Calculated properties

* orthorhombic Mg<sub>2</sub>SeS [Pmc2<sub>1</sub>, no. 26], (1,1) superlattice: PET-OMat-S (machine-learned potential) average volume per atom 25.0 Å3/atom